First-principles data

1. As substituting for Si at the Σ5 (310)[001] symmetric tilt grain boundary in diamond-cubic Si, charge state q = 0, one solute per 0.94 nm² of boundary: DD-PBE0 (remark: not checked against measurements; a carrier is delocalized, so it depends on the cell's size; its electronic state is unsure) min E_seg vs. substitutional solute in bulk Si (E_seg < 0: segregation favored) -0.13 eV